Calculated properties

Compound; Space group; Case; Method; Remark; Result
SiC; P3m1; -; r²SCAN; -; ΔE (vs. P63mc phase) 1.00 meV atom⁻¹
Ca2SnO4; I4/mmm; -; PBEsol; -; formation enthalpy -2.43 eV/atom
Ir7Ga3; C2/m; -; r²SCAN; -; DOS within ~0.2 eV of EF 0.917 states/eV per atom
CsKLaBiTe4; P2/m; -; HSE06; -; formation enthalpy -1.17 eV/atom
Hf3TaSe8; P-3m1; -; HSE06; -; computed VBM–CBM gap 0.00 eV
YIrAgAl5; C2/m; +2% uniaxial strain along [010]; r2SCAN+D3(BJ); -; "DOS within ~0.4 eV of EF 0.308 states/eV per atom; ΔE vs. the undeformed cell 2.741 meV atom⁻¹; uniaxial stress (tension positive) 2.358 GPa"
ordered Sr2Au2As0.5P0.5Bi; P3m1; -; PET-MAD-S 1.6 (machine-learned potential); without LO-TO splitting; highest Γ-point phonon frequency 168 cm⁻¹
RbKSc2Sb2O; I4mm; -; vdW-DF-C09; -; DOS within ~0.2 eV of EF 0.058 states/eV per atom